{"formula": "SiC", "sg": "P63mc", "case": "Al on Si's site at the single Shockley stacking fault (3,1) on (0001), 4H polytype, Zhdanov numbers counted towards the Si face, charge -1, relative to its hexagonal site in the bulk on the polar fault's lower-energy side", "xc": "HSE06 on r²SCAN geometries (VASP)", "remark": "not checked against measurements; uncertain by about 0.005 eV from the potential step across the fault", "site energy (0.9 Å from the fault's middle towards the anion face, in cubic stacking) [eV]": 0.012, "site energy (1.6 Å from the fault's middle towards the cation face, in hexagonal stacking) [eV]": -0.067}